{"compound": "amorphous HfO2 with 6.7 OH/nm²", "system": "benzoic acid adsorbed, 1.19 nm² of surface per supercell", "method": "r2SCAN+rVV10", "remark": "one patch of a glass that a learned potential made", "shortest oxygen–hafnium distance, from the molecule to the surface [Å]": 2.29, "shortest hydrogen–oxygen distance, from the molecule to the surface [Å]": 1.55, "max. Δd/d0 of the molecule's O-H bonds on adsorption [%]": 6, "adsorbate net charge from Bader analysis [e]": -0.03}